Simulation summary

m-hafnium(IV) oxide, tantalum-hydrogen pair (Ta_{Hf}–H_{i}), spin state with total moment 1 μB for defect charge -1 and 2 μB for defect charge -2, metastable form of the defect at charge -1 / HISS + one-dimensional multiphonon theory with HSE06 coupling (remark: the pair isn't bound at some charges; such values missed their lab check badly, and real capture can be far faster) / direct multiphonon electron capture cross-section at 300 K, charge state -1: 1.3e-16 cm²
tetragonal rutile tin(IV) oxide, nitrogen substitutional on oxygen (N_{O}), μ_tot(q = +1) = 2 μB, μ_tot(q = 0) = 1 μB / HSE06 + one-dimensional multiphonon theory (remark: one charge is never the lowest (negative U); other routes probably dominate; such values missed their lab check badly, and real capture can be far faster) / direct multiphonon hole capture cross-section at 300 K, charge state 0: 2.4e-19 cm² / direct multiphonon hole capture cross-section at 150 K, charge state 0: 5.6e-20 cm² / direct multiphonon hole capture cross-section at 450 K, charge state 0: 5e-19 cm² / Cp (300 K, direct multiphonon capture, defect charge q = 0 before capture): 2.3e-12 cm³/s / Ea(σp) near 300 K, q = 0 before capture: 0.05 eV
indium gallium zinc oxide (space group P2/m, No. 10), magnesium-vacancy pair (Mg_{Zn}–V_{Zn}), cation-ordered cell, M = 1 μB at charge +1, M = 0 μB at charge 0 / r2SCAN + one-dimensional multiphonon theory with HSE06 coupling (remark: one charge is never the lowest (negative U); the spin is unsure; from an extrapolated curve; other routes probably dominate; such values missed their lab check badly, and real capture can be far faster) / direct multiphonon electron capture cross-section at 300 K, charge state +1: 3.5e-15 cm²
4H-carborundum (space group P63mc, No. 186), scandium-vacancy pair (Sc_{Si}–V_{C}), hk pair with h on the C sublattice and k on the Si sublattice, net magnetic moment 1 μB when the charge is 0 and 0 μB when it is -1 / r2SCAN + one-dimensional multiphonon theory with HSE06 coupling (remark: the spin is unsure; from an extrapolated curve; such values missed their lab check badly, and real capture can be far faster) / direct multiphonon electron capture cross-section at 300 K, charge state 0: 3.9e-16 cm²
α-aluminum(III) oxide (space group R-3c, No. 167), hafnium-hydrogen pair (Hf_{Al}–H_{i}), μ_tot(q = 0) = 0 μB, μ_tot(q = -1) = 1 μB / DD-r2SCAN + one-dimensional multiphonon theory with HSE06 coupling (remark: from an extrapolated curve; such values missed their lab check badly, and real capture can be far faster) / direct multiphonon electron capture cross-section at 300 K, charge state 0: 3.2e-16 cm²
beta-gallium sesquioxide, interstitial oxygen (O_{i}), μ_tot(q = +1) = 1 μB, μ_tot(q = 0) = 0 μB / DD-r2SCAN + one-dimensional multiphonon theory with HSE06 coupling (remark: other routes probably dominate; depends on where the coupling is taken; such values missed their lab check badly, and real capture can be far faster) / direct multiphonon electron capture cross-section at 300 K, charge state +1: 3.8e-18 cm²
bixbyite diindium trioxide, sodium substitutional on indium (Na_{In}), 6-fold O-coordinated In site, mean distance 2.19 Å, total magnetic moment 1 μB for q = +1 and 0 μB for q = 0 / HISS + one-dimensional multiphonon theory with HSE06 coupling (remark: the same atoms are lower as another defect; the carrier changes its orbital on the way; other routes probably dominate; such values missed their lab check badly, and real capture can be far faster) / direct multiphonon electron capture cross-section at 300 K, charge state +1: 8.7e-18 cm²
elemental silicon, platinum-selenium pair (Pt_{Si}–Se_{Si}), μ_tot(q = +1) = 1 μB, μ_tot(q = 0) = 2 μB / HSE06 + one-dimensional multiphonon theory (remark: the spin is unsure; from an extrapolated curve; other routes probably dominate; such values missed their lab check badly, and real capture can be far faster) / direct multiphonon electron capture cross-section at 300 K, charge state +1: 1.1e-16 cm² / direct multiphonon electron capture cross-section at 150 K, charge state +1: 1.2e-17 cm² / direct multiphonon electron capture cross-section at 450 K, charge state +1: 3.6e-16 cm² / electron capture coefficient Cn at 300 K by direct multiphonon capture, initial charge state +1: 2.2e-09 cm³/s / thermal activation energy of σn near 300 K, electron capture at q = +1: 0.08 eV / direct multiphonon hole capture cross-section at 300 K, charge state 0: 7.1e-22 cm²